Simulation summary

r²SCAN+rVV10 run on Cs3MnO3 in P1, neutral Cs vacancy (5-fold site), 28-atom cell finished: net spin moment of the cell = 1 μB, largest spin moment on one atom = 3.187 μB
PBEsol+SOC run on cubic RbVN2 in Fd-3m, neutral vanadium-site vacancy, 32-atom cell (remark: doubtful) finished: net spin moment of the cell = 0.332 μB, largest spin moment on one atom = 0.036 μB